First-principles data

[SevenNet-l3i5 (machine-learned potential)] Li2ZnCl4 (I41/amd), Se substituting for Cl, 1 in 16: ΔE_sub = 2.7 eV
[PET-OMat-S (machine-learned potential)] Al1 Cr4 Cu1 S8 (I-4m2), chromium-site nickel, 1-in-8 replacement: ΔE_sub = 1.5 eV
[GGA-PBEsol] C2 Pb1 Si1 (P3m1), silicon-site aluminum (site 2 of 3), 1-in-9 replacement: ΔE_sub = 0.2 eV
[PET-OMAD-S+D3(BJ) (machine-learned potential)] Al1 Ga1 N4 Y2 (P2/m), gallium-site lead, 1-in-4 replacement: ΔE_sub = 3.0 eV
[r²SCAN] Al1 N2 Sc1 (P3m1), nitrogen-site oxygen (site 2 of 6), 1-in-18 replacement: ΔE_sub = -2.0 eV
[MACE-MPA-0 (machine-learned potential)] C3 Ta2 Zr1 (P-3m1), zirconium-site hafnium, 1-in-4 replacement: ΔE_sub = -0.3 eV
[PBE+D3(BJ)] hafnium diselenide (HfSe2) (P-3m1), selenium-site chlorine, -0.75% biaxial strain in the (0001) plane, 1/18 doping: ΔE_sub = -0.7 eV
[GGA-PBEsol] IrCoCuAl3 (P4mm), Cd substituting for Al (next to 4 Cu and 4 Ir), 1 in 12: ΔE_sub = 1.6 eV
[MACE-MPA-0 (machine-learned potential)] GeSi7 (R3m), B substituting for Si (site 6 of 7), 1 in 28: ΔE_sub = 0.9 eV
[GGA-PBEsol] Al1 As3 Ga2 (Cm), arsenic-site bismuth (next to 1 Al and 3 Ga), -1% biaxial strain in the (001) plane, 1/15 doping: ΔE_sub = 1.2 eV
[r²SCAN] As2 In3 Sb1 (Pm), antimony-site selenium (site 1 of 2), 1-in-4 replacement (remark: doubtful): ΔE_sub = -0.4 eV
[MACE-MPA-0 (machine-learned potential)] Ti4CN3 (P4/mmm), B substituting for N (site 2 of 2), 1 in 12: ΔE_sub = 2.6 eV